Calculated properties

crystal  symmetry  system  functional  result
La2FeAlO6  P4/mmm  at 20 GPa  PBE+U  calculated band gap 0.00 eV
CaCl2  -  atomically thin sheet, -1.5% in-plane uniaxial strain perpendicular to the shortest lattice vector  DFT-PBEsol  ionization potential (IP) 8.20 eV